Simulation summary

Q: What does HSE06 ΔSCF on r²SCAN+rVV10 geometries give for a Cl atom (in Cl2Si; bonded to Si) of the adsorbed product of the step SiCl3* → SiCl2* + Cl* (earlier: Si2Cl6 dissociates at its bond to SiCl3; SiCl3 = trichlorosilyl) on bare (-111) surface of monoclinic HfO2 (θ = 0.76 nm⁻²) (remark: its lab check passed, but had no case like this; the product may have lower forms)?
A: The Cl 2p3/2 core ionization energy (relative to the vacuum level of the surface with no adsorbate, calibrated using one experimental peak) is 205.32 eV.

Task: estimate the rev-vdW-DF2 result for the band of the antisymmetric deformation of CH3 bonded to Si (mixed with the antisymmetric deformation of CH3 bonded to N; umbrella of CH3 bonded to N; 7 modes per cell) at the reacting site after the step SiMe3(NMe2) → SiMe3* + NMe2* on half a monolayer of O in threefold-hollow sites on Mo(110), 2×1 (cell area 1.1 nm²) (remark: such values missed their lab check in r2SCAN+rVV10; the product may have lower forms).
Answer: intensity-weighted centroid of the harmonic frequencies 1404 cm^-1

Q: What does PBEsol ΔSCF on r²SCAN+rVV10 geometries give for a C atom (in C6H16NSi; bonded to H, N and 2 C; one of 2 alike) of reacted SiH3(NiPr2) (split into C6H16NSi (on O) and H (on Si)) on am-SiO2 with a surface OH concentration of 4.1 per nm² (θ = 0.69 nm⁻²) (remark: not checked against measurements; one small patch, and a learned potential made the glass; the surface is metastable, as it has a lower form; other products may be lower)?
A: The core-level C 1s binding-energy shift (relative to C bonded to H, N and 2 C in gaseous SiH3(NiPr2)) is 0.12 eV.

Task: estimate the r2SCAN result for Ta diffusion via vacancies in AlTi2N (space group P63/mmc) (Al-site substitutional–vacancy pair, vacancy also on the Al site) (remark: this method missed its lab check; diffusion in real samples may be far faster).
Answer: equilibrium-vacancy diffusion activation energy with μ_Al set to bulk Al 4.29 eV

Task: estimate the r²SCAN+rVV10//rev-vdW-DF2 result for the reaction Al(N(CH3)2)2(hfac)* → Al(N(CH3)2)(hfac)* + N(CH3)2* on Al/Cu-terminated η2-CuAl(001) (axes b < c < a) (hfac: hexafluoroacetylacetonate) (remark: this method puts whole depositions too far uphill).
Answer: ΔE_r (each adsorbed species calculated separately) -0.16 eV

Q: What does r²SCAN + T-matrix and Boltzmann transport give for a Cr_Sn center in rutile tin dioxide (space group P42/mnm) (RTA at 300 K, 1×10^20 uncharged defects per cm³, each with 2 unpaired electrons) (remark: this method missed its lab check; leaves out scattering by the defect's spin or reorientation)?
A: The frequency below which phonons carry 50% of the heat is 2.7 THz and the phonon mean-free-path threshold below which 50% of heat conduction occurs is 81 nm.

Q: What does ωB97M-V//r²SCAN+rVV10 with a CCSD(T) cluster correction give for the reaction H(g) + Cl* → HCl(g) (abstraction by a radical) at a surface Si atom on otherwise H-covered 4H-SiC(0001) (a neighbouring Si bears H, 0.98 nm² cell) (remark: not checked against measurements)?
A: The binding energy before reaction (negative if bound) is -0.01 eV, the E_rxn (separated products vs. separated reactants) is 0.37 eV, the reaction energy to the adsorbed product state, referenced to the separated reactants, before desorption is 0.23 eV and the product desorption energy is 0.14 eV.

Task: estimate the ωB97M-V//r²SCAN+rVV10 with a CCSD(T) cluster correction result for the etch step (*Ge)SiF3 + HF(g) + H2O(g) → *GeH + H2O(g) + SiF4(g) (HF breaking the last Si-Ge back bond, with H2O as the proton's relay; once the site has reacted with 2 HF) on Si0.5Ge0.5(100)-(2×1), with one H on each dimer atom (at a site where one Si atom starts bonded to F at 1.58, F at 1.59, F at 1.59, Ge at 2.37 Å, 1.22 nm² cell) (remark: r2SCAN+rVV10 missed its lab check on barriers; a lower path may exist; one random arrangement of the alloy).
Answer: activation barrier relative to the adsorbed state 1.37 eV, saddle-point energy relative to the separated reactants 0.61 eV and backward barrier from the adsorbed product state 2.49 eV

Task: estimate the LDA on r²SCAN+rVV10 geometries result for a shorted capacitor of polar (Pca21) Hf0.5Zr0.5O2 (001) between Ti-ended TiN(111) electrodes (8 cation planes thick, ordered alloy, rock-salt TiN strained to fit the film, abrupt single-domain model, polarization counted from cubic fluorite, with 1/2 O removed and 1/2 F added for each outermost cation at its top interface, polarized away from the top interface) (remark: not checked against measurements; the film became distorted at an interface).
Answer: through-thickness electric field in the film (positive along P, negative against it) -2.5 MV/cm

Q: What does ωB97M-V/SMD//B3LYP-D4 with no outer waters give for aqueous [Sc(C2H4NO2)2(H2O)3]⁺ (capped octahedral, singlet, ligand bound by 2 amine N and 2 carboxyl O; ligand, in any protonation state: glycinate)?
A: The WBI of the Sc–O bond to the ligand's carboxyl group is 0.47, the Wiberg bond order of the Sc–N(amine) bond is 0.33, the smallest Sc–O(water) Wiberg bond index (WBI) is 0.30 and the max Wiberg BO for Sc–aqua bonds is 0.32.

Task: estimate the r²SCAN+rVV10 on rescaled rev-vdW-DF2 geometries result for rhodium replacing one silicon atom in the topmost atomic plane of the cobalt/silicon-terminated (100) surface of CoSi (remark: the same calculation in rev-vdW-DF2 missed its lab check on pure metals; the slab may have a lower magnetic state).
Answer: segregation energy ΔE_seg referenced to a like site 4.4 Å beneath the surface (negative values favour this site) -0.55 eV

Q: What does r2SCAN give for Hf diffusion via vacancies in titanium monosilicide (TiSi) (space group Pnma) (substituting for Ti, with an Ti vacancy partner, cell setting b < c < a, rich conditions bounded by the elemental phases or by spontaneous vacancy formation, other compounds neglected) (remark: this method missed its lab check; diffusion in real samples may be far faster)?
A: The activation energy for diffusion including vacancy formation in the titanium-rich limit is 6.88 eV and the activation energy for diffusion including vacancy formation in the silicon-rich limit is 5.27 eV.

Q: What does r2SCAN give for Sr_La-Mg_Al in rhombohedral perovskite lanthanum aluminate (charge 0, atom: Mg with 6 O at 1.96 to 2.19 Å, part of the defect)?
A: The ground-state Bader charge of Mg is 1.66 e.

Task: estimate the r²SCAN on HSE06 geometries result for an Au_Al center in sapphire (alumina) (charge +1, spin 1/2, about C1 symmetry, nucleus: O with 3 Al at 1.87 to 2.02 Å and 1 Au at 1.98 Å, 1.98 Å from the atom with the most spin).
Answer: ¹⁷O quadrupole coupling constant -7.59 MHz and N↑ − N↓ in the atom's Voronoi cell 0.027 electrons

Task: estimate the r²SCAN with HSE06 band edges result for a Cd_In center in AlInP2 (space group P-4m2) (remark: may be too deep; only probably shallow; this method missed its lab check).
Answer: (1-/0) defect level above the top of the valence band 0.14 eV and (1-/0) defect level below the bottom of the conduction band 2.12 eV

Task: estimate the PBEsol result for the Mn_3 cluster on W(110) with a 1/2 ML (2×1) O overlayer in threefold hollows (putative ground state, reactive adsorption included) (remark: the same calculation in r2SCAN+rVV10 missed its lab check; it reacts with the surface, and a lower structure may well be missing).
Answer: energy per atom to break the cluster up completely into isolated adatoms on the surface 0.65 eV and binding energy per atom relative to free atoms (positive = bound) 3.77 eV

Task: estimate the ωB97X-D3(BJ) result for gas-phase protolytic ligand exchange between RhF6 and CH3CH(CH3)OH forming Rh(CH3CH(CH3)O)F5 and HF (remark: spin-contaminated; a ground state's spin is unsure; a species has a lower, rearranged form).
Answer: length of the newly formed Rh–O bond in the first product 2.04 Å, first-product Mayer bond order for the newly created Rh–O bond 0.51 and charge on Rh in the first product from Hirshfeld population analysis 0.88 e

Task: estimate the r2SCAN result for a Ga atom (bonded to 4 O; 2.52 Å from the defect) at an O vacancy (charge +2; the missing O was bonded to 2 Ga and 2 Zn; nearest metals Zn at 2.1 Å, Ga at 2.5 Å, Zn at 2.5 Å, Ga at 3.3 Å and Ga at 3.3 Å) in amorphous multicomponent oxide with In, Ga and Zn cations in a mole ratio of 1:3:6 (remark: not checked against measurements; a learned potential made the glass; includes a lasting rearrangement of the glass; without the cell's charged background, about 0.2 eV higher per unit of positive charge; with the core hole its sign may differ).
Answer: initial-state Ga 1s core-level binding energy shift relative to the Ga average in the defect-free film 0.54 eV and initial-state gallium 1s core-electron binding energy minus that of the same atom without the defect 0.52 eV

Q: What does r2SCAN give for Si-for-Ir substitution at the coincidence-site-lattice interface of IrAl(110) with O-terminated α-quartz SiO2(0001) (substitution at the most compressed Ir site, coverage one solute per 1.27 nm², 10 and 6 surface cells matched, relative rotation 0°, SiO2 strained 1.4% and -0.6%) (remark: not checked against measurements; an idealized interface, with no sites tried inside the SiO2; the partner has distorted; the host has moments that may be an artifact)?
A: The energy change on moving the solute from a substitutional site in bulk IrAl to the segregation site is -2.91 eV.

Q: What does PBEsol give for W at the coincidence interface of Rh(111) with N-terminated wurtzite AlN(000-1) (one solute atom per 0.75 nm², matched at 4:3 surface cells, rotated by 30°, AlN strained by -0.1% and -0.1%) (remark: the same calculation in r2SCAN missed its lab check; an idealized interface, with no sites tried inside the AlN)?
A: The Rice-Wang change in work of separation per solute atom, solute on the Rh fracture surface (negative if embrittling) is -0.08 eV.

Task: estimate the r2SCAN result for an isolated 1.19 nm thick (111) slab of gold (Au) (space group Fm-3m) (5 layers of atoms, upper face decorated with ordered hydrogen adatoms (6.8 nm⁻²), J ∥ [10-1], T = 300 K) (remark: not checked against measurements; the adsorbed layer is unstable against desorbing as molecules).
Answer: ballistic conductance per unit width for a Fermi level shift of -0.2 eV 10.0 G₀/nm, ballistic conductance per unit width for a Fermi level shift of -0.1 eV 10.2 G₀/nm, ballistic conductance per unit width for a Fermi level shift of +0.1 eV 10.1 G₀/nm and ballistic conductance per unit width for a Fermi level shift of +0.2 eV 10.4 G₀/nm

Task: estimate the r2SCAN result for an H atom (neighbours Ga at 1.59 Å (which has 4 O), Zn at 1.93 Å (3 O); nearest O at 2.69 and 2.77 Å) at an O vacancy holding one H (charge -1; as H on metal; the missing O was bonded to 1 In, 1 Ga and 1 Zn; nearest metals In at 1.6 Å, Zn at 1.9 Å, Ga at 2.1 Å, Ga at 3.1 Å and Ga at 3.3 Å) in amorphous In-Ga-Zn oxide (In:Ga:Zn = 1:2:1) (remark: such values missed their lab check, which had only other elements; a learned potential made the glass; it may ionize in a larger cell; metals trap two of the electrons, and in HSE06 such forms are almost never as stable as charge +1; includes a lasting rearrangement of the glass).
Answer: ²H NMR quadrupolar coupling parameter C_Q 0.073 MHz and quadrupole asymmetry parameter η 0.17

Task: estimate the LAK on r²SCAN geometries result for an H atom (neighbours Ga at 1.62 Å (which has 3 O), Zn at 2.09 Å (3 O), In at 2.30 Å (5 O); nearest O at 2.63 and 2.71 Å) at an O vacancy holding one H (charge 0; as H on metal; the missing O was bonded to 2 In, 1 Ga and 1 Zn; nearest metals Ga at 1.8 Å, Zn at 2.0 Å, In at 2.3 Å, In at 3.6 Å and In at 3.7 Å) in a-InGaZnO4 model prepared by cooling at 270 K/ps (remark: not checked against measurements; a learned potential made the glass; this form is never the stable one in HSE06).
Answer: one-third of the trace of the ¹H hyperfine tensor 3.6 MHz, principal ¹H hyperfine coupling constant of least magnitude 2.7 MHz, ¹H HFCC (intermediate-magnitude principal component) 3.0 MHz and principal hyperfine parameter A_ii of ¹H (largest in magnitude) 5.0 MHz

Q: What does r²SCAN+rVV10 give for S-covered Cu(100) at a coverage of 11.8 S atoms/nm², starting from the clean surface (1.01 nm² surface cell) (remark: a rebuilt layer, which a real surface needn't reach; this method missed its lab check on level shifts)?
A: The surface work function is 5.44 eV and the ΔΦ relative to the unmodified surface is 0.84 eV.